Calculated properties

Calculations on the neutral H_i defect in NaSrTa2O6 (space group Cmmm, No. 65) (calculated in a cell of 30 atoms) with r²SCAN yield an electronic DOS in a window of about ±0.4 eV centered on the Fermi energy of 0.157 states/eV per atom.